Q: What does PET-OMat-S (machine-learned potential) give for PtK2H4 (space group I4/mmm) ([100] axis strained uniaxially by -1.6%)?
A: The atomic volume is 19 Å3/atom.

Task: estimate the PBE0@PBE result for AlB3N4 (space group Imm2) (under 2 GPa pressure).
Answer: calculated E_g (direct) 4.706 eV

Q: What does r²SCAN give for rock-salt hafnium mononitride (under biaxial strain of +1.5% in the (001) plane) (remark: doubtful)?
A: The elastic strain energy is 10.40 meV/atom.

Q: What does GGA-PBE give for LaPdInO4 (space group I4mm)?
A: The cell parameter a is 3.990 Å, the unit-cell edge length c is 12.16 Å, the mass per unit volume is 7.274 g/cm^3 and the average distance from each atom to its closest neighbor is 2.170 Å.

Task: estimate the PBE0@PBE result for GaAlSb2 (space group R3m) (-1.5% uniaxial strain along [11-20]).
Answer: calculated VBM–CBM gap 1.6 eV

Task: estimate the GGA-PBEsol result for InGaZnO4 (space group Imma).
Answer: atomic volume 12 Å3/atom

Task: estimate the GW (G0W0 from LDA) result for rock-salt strontium monoselenide (space group Fm-3m).
Answer: calculated E_g (direct) 3.923 eV
Measurements on it find a smallest direct gap of 4.47 eV (NaCl structure, 2 K, at X).

Q: What does GGA-PBE give for GaYPbO4 (space group I4mm)?
A: The mass per unit volume is 7.469 g/cm^3, the average distance from each atom to its closest neighbor is 2.073 Å, the cell parameter a is 3.714 Å, the unit-cell edge length c is 13.86 Å and the Pb-site bond distance averaged over the first neighbor shell is 2.189 Å.

Task: estimate the GGA-PBEsol result for Pt7PdGeSi7 (space group Pm) (+3% biaxial strain in the (001) plane, other dimensions held).
Answer: D(E) averaged from about 0.4 eV below to about 0.4 eV above E_F 0.266 states/eV per atom, elastic strain energy 31.88 meV/atom and mean in-plane stress (negative in compression) 10.38 GPa

Task: estimate the HSE result for rutile SnO2 (space group P42/mnm) (+1.5% uniaxial strain along [100], other dimensions held).
Answer: calculated VBM–CBM gap 2.7 eV
Experimentally, unstrained SnO2 (rutile, P42/mnm) has a band gap of 3.5 eV.

Task: estimate the GGA-PBE result for hafnium disulphide (HfS2) (space group Fd-3m) (under biaxial strain of -1% in the (111) plane).
Answer: atomic volume 23 Å3/atom

Task: estimate the GGA-PBE result for Al2InN3 (space group Cm) (under biaxial strain of -0.8% in the (100) plane).
Answer: elastic strain energy 1.578 meV/atom and mean in-plane stress (negative in compression) -2.470 GPa

Task: estimate the r²SCAN result for Ni4N (space group Pm-3m) (remark: without LO-TO splitting).
Answer: maximum zone-center phonon frequency (no LO-TO splitting) 577 cm^-1

Q: What does PET-MAD-S 1.6 (machine-learned potential) give for CdCaPF (space group P4/nmm)?
A: The G_H is 22.20 GPa, the isotropic Young's modulus in the Voigt–Reuss–Hill (VRH) scheme is 59.47 GPa, the C11 is 123.3 GPa, the C12 is 31.49 GPa, the C13 is 43.92 GPa and the C33 is 77.80 GPa.

Task: estimate the DFT-LDA result for Ni2AgSb (space group R-3m) (under 4.5 GPa pressure).
Answer: D(E) averaged from about 0.2 eV below to about 0.2 eV above E_F 0.536 states/eV per atom

Task: estimate the SevenNet-l3i5 (machine-learned potential) result for Mo4Cr3N7 (space group C2/m).
Answer: lowest optical-branch frequency at the BZ center (negative for an imaginary mode) -219.6 cm^-1